According to the study of adsorption in HSE06 (starting from r2SCAN's structures), the (103) surface of LaPd5P2 [Immm] has an E_ads(H) from HSE06 of -0.73 eV, an E_ads(S) from HSE06 of -1.098 eV and an E_ads(H) − E_ads(S) (HSE06) of 0.37 eV.

According to the study of adsorption in HSE06 (starting from r2SCAN's structures), the (010) surface of Y₅Ni₆ [No. 65] (remark: on one of two sides that nearly tie) has an E_ads(H) from HSE06 of -0.91 eV, a CO adsorption energy (HSE06) of -2.119 eV and a HSE06-calculated ΔE_H* − ΔE_CO* of 1.20 eV.

At the the study of adsorption in HSE06 (starting from r2SCAN's structures) level, the (131) surface of Zr₆N₅ [No. 12] shows an E_ads(H) from HSE06 of -0.59 eV, an E_ads(Cl) from HSE06 of -2.32 eV and an E_ads(H) − E_ads(Cl) (HSE06) of 1.73 eV.

According to the study of adsorption in HSE06 (starting from r2SCAN's structures), the (110) surface of MoRu₄Al₃ [No. 229] has an E_ads(H) from HSE06 of -0.97 eV, a CO adsorption energy (HSE06) of -2.207 eV and a HSE06-calculated ΔE_H* − ΔE_CO* of 1.24 eV.

At the the study of adsorption in HSE06 (starting from r2SCAN+rVV10's structures) level, the (0001) surface of BaSn₂P₂ [No. 166] (remark: at this coverage) shows an E_ads(H) from HSE06 of 1.01 eV.

According to the study of adsorption in HSE06 (starting from r2SCAN+rVV10's structures), the (0001) surface of 2H-SnS₂ [No. 164] has an E_ads(H) from HSE06 of 0.99 eV.

At the the study of adsorption in HSE06 (starting from r2SCAN's structures) level, the (110) surface of Bi₃FeO₆ [No. 36] shows an E_ads(H) from HSE06 of -0.54 eV.

According to the study of adsorption in HSE06 (starting from r2SCAN's structures), the (001) surface of Cu₂NiO₃ [No. 59] (slab: large) has an E_ads(H) from HSE06 of 0.049 eV.